wurtzite GaN in P63mc, interstitial Ir, net spin 0 μB at charge +3 and 1 μB at charge +2, in a metastable form at charge +2 / hybrid DFT (HSE06) (remark: one charge is never the lowest (negative U); such energies were too low in their lab check) / vertical emission energy for recombination of a conduction band electron with the defect in charge state +3 0.52 eV / vertical optical transition energy for electron ionization at q = +2 2.64 eV / vertical emission energy for recombination of a valence band hole with the defect in charge state +2 0.57 eV / E_abs for hole photoemission to the valence band from q = +3 (vertical) 2.69 eV
baddeleyite-type hafnia, Re substitutional on Hf (Re_{Hf}), μ_tot(q = -2) = 1 μB, μ_tot(q = -3) = 0 μB, q = -2 in a metastable atomic configuration / DD-r2SCAN (remark: one charge is never the lowest (negative U); the host also self-traps holes; such values missed their lab check) / vertical emission energy for recombination of a valence band hole with the defect in charge state -3 4.47 eV / E_abs for hole photoemission to the valence band from q = -2 (vertical) 6.29 eV
c-silicon, interstitial Rh atom (Rhᵢ), spin-polarized, total moment 1 μB at charge state 0 and 0 μB at charge state -1 / HISS (remark: such values missed their lab check) / vertical emission energy for recombination of a conduction band electron with the defect in charge state 0 0.44 eV / vertical optical transition energy for electron ionization at q = -1 0.89 eV / vertical emission energy for recombination of a valence band hole with the defect in charge state -1 0.54 eV / E_abs for hole photoemission to the valence band from q = 0 (vertical) 0.99 eV
monoclinic zirconium dioxide in P2₁/c, interstitial H atom (Hᵢ), μ_tot(q = 0) = 1 μB, μ_tot(q = -1) = 0 μB, q = -1 in a metastable atomic configuration / HISS (remark: one charge is never the lowest (negative U); a lower electronic state was found; the host also self-traps holes; such values missed their lab check) / vertical emission energy for recombination of a valence band hole with the defect in charge state -1 5.26 eV
monoclinic gallium(III) oxide, interstitial N atom (Nᵢ), μ_tot(q = +1) = 2 μB, μ_tot(q = 0) = 1 μB, q = +1 in a metastable atomic configuration / DFT (r2SCAN) (remark: such energies were too low in their lab check) / vertical emission energy for recombination of a conduction band electron with the defect in charge state +1 0.34 eV / vertical optical transition energy for electron ionization at q = 0 2.81 eV
wurtzite aluminum nitride in P6₃mc, N antisite on the Al site (N_{Al}), μ_tot(q = -2) = 2 μB, μ_tot(q = -3) = 1 μB, q = -3 in a metastable atomic configuration / HISS (remark: such values missed their lab check) / vertical emission energy for recombination of a conduction band electron with the defect in charge state -2 0.24 eV / vertical optical transition energy for electron ionization at q = -3 3.48 eV / vertical emission energy for recombination of a valence band hole with the defect in charge state -3 3.14 eV / E_abs for hole photoemission to the valence band from q = -2 (vertical) 6.38 eV
HfZrO4 in Pc, Pt on Hf's site, net spin 1 μB at charge +1 and 0 μB at charge 0 / hybrid DFT (HSE06) (remark: such energies were too low in their lab check) / vertical emission energy for recombination of a conduction band electron with the defect in charge state +1 3.55 eV / vertical optical transition energy for electron ionization at q = 0 5.51 eV
4H-silicon carbide, interstitial Pt atom (Ptᵢ), spin-polarized, total moment 0 μB at charge state +2 and 1 μB at charge state +1 / DD-r2SCAN (remark: such values missed their lab check) / vertical emission energy for recombination of a conduction band electron with the defect in charge state +2 2.28 eV / vertical optical transition energy for electron ionization at q = +1 3.43 eV / vertical emission energy for recombination of a valence band hole with the defect in charge state +1 0.08 eV / E_abs for hole photoemission to the valence band from q = +2 (vertical) 1.22 eV
α-quartz SiO2 in P3221, Sn on Si's site next to a vacancy of O, net spin 1 μB at charge +1 and 0 μB at charge 0 / HISS (remark: one charge is never the lowest (negative U); such values missed their lab check) / vertical emission energy for recombination of a conduction band electron with the defect in charge state +1 3.90 eV / vertical optical transition energy for electron ionization at q = 0 8.85 eV / vertical emission energy for recombination of a valence band hole with the defect in charge state 0 0.13 eV / E_abs for hole photoemission to the valence band from q = +1 (vertical) 5.07 eV
rutile TiO2 in P42/mnm, Ag on Ti's site, net spin 1 μB at charge -2 and 0 μB at charge -3 / DFT (r2SCAN) (remark: depends on the cell's size; the host also self-traps holes; such energies were too low in their lab check) / vertical emission energy for recombination of a valence band hole with the defect in charge state -3 0.52 eV / E_abs for hole photoemission to the valence band from q = -2 (vertical) 1.80 eV
IGZO in P2/m, P substitutional on O (P_{O}), cation-ordered cell, O site with 3 In + 1 Zn neighbours and average bond length 2.12 Å, M = 1 μB at charge +6, M = 0 μB at charge +5 / DD-r2SCAN (remark: it has rearranged away from the named sites; one charge is never the lowest (negative U); an unsure charge correction; such values missed their lab check) / vertical emission energy for recombination of a conduction band electron with the defect in charge state +6 2.06 eV / E_abs for hole photoemission to the valence band from q = +6 (vertical) 2.02 eV
A-type lanthana, La vacancy (V_{La}), μ_tot(q = 0) = 1 μB, μ_tot(q = -1) = 0 μB, q = -1 in a metastable atomic configuration / hybrid DFT (HSE06) (remark: the same atoms are lower as another defect; such energies were too low in their lab check) / vertical emission energy for recombination of a conduction band electron with the defect in charge state 0 2.55 eV
β-Si3N4 in P63/m, Os on Si's site, net spin 1 μB at charge -1 and 0 μB at charge -2, in a metastable form at charge -2 / DFT (r2SCAN) (remark: one charge is never the lowest (negative U); a lower electronic state was found; such energies were too low in their lab check) / vertical emission energy for recombination of a conduction band electron with the defect in charge state -1 0.25 eV / vertical optical transition energy for electron ionization at q = -2 1.79 eV / vertical emission energy for recombination of a valence band hole with the defect in charge state -2 3.20 eV / E_abs for hole photoemission to the valence band from q = -1 (vertical) 4.74 eV
c-boron arsenide, B vacancy (V_{B}), spin-polarized, total moment 3 μB at charge state 0 and 2 μB at charge state -1 / HISS (remark: the spin is unsure; such values missed their lab check) / vertical emission energy for recombination of a conduction band electron with the defect in charge state 0 1.03 eV / vertical optical transition energy for electron ionization at q = -1 1.33 eV / vertical emission energy for recombination of a valence band hole with the defect in charge state -1 0.82 eV / E_abs for hole photoemission to the valence band from q = 0 (vertical) 1.12 eV
wurtzite zinc oxide in P6₃mc, oxygen divacancy (V_{O}–V_{O}), spin-polarized, total moment 1 μB at charge state +3 and 0 μB at charge state +2 / DFT (r2SCAN) (remark: one charge is never the lowest (negative U); the pair isn't bound at some charges; one charge would lose its carrier to a band; such energies were too low in their lab check) / vertical emission energy for recombination of a conduction band electron with the defect in charge state +3 0.80 eV / E_abs for hole photoemission to the valence band from q = +3 (vertical) 0.46 eV
sapphire (aluminum oxide), interstitial Ru atom (Ruᵢ), μ_tot(q = +3) = 1 μB, μ_tot(q = +2) = 0 μB, q = +3 in a metastable atomic configuration / hybrid DFT (HSE06) (remark: such energies were too low in their lab check) / vertical emission energy for recombination of a conduction band electron with the defect in charge state +3 5.26 eV / vertical optical transition energy for electron ionization at q = +2 7.46 eV / vertical emission energy for recombination of a valence band hole with the defect in charge state +2 0.66 eV / E_abs for hole photoemission to the valence band from q = +3 (vertical) 2.86 eV